Simulation summary

monoclinic Ca2Mg4AsBi3 [Cm, #8] was studied in MACE-MPA-0 (machine-learned potential), where its bulk elastic modulus equals 38 GPa.
Within Stillinger-Weber (force field), Hg3ZnS3Se [Pm] is found to have a bulk elastic modulus of 69 GPa.